First-principles data

Cu₂SrGeS₄ (No. 121), keeping the CaCu₂GeS₄ lattice / PBEsol / optical transition energy (median) 4.540 eV
ordered Hg₀.₂₅Zn₀.₇₅Se (No. 121) / HSE06 / theoretical E_g 1.59 eV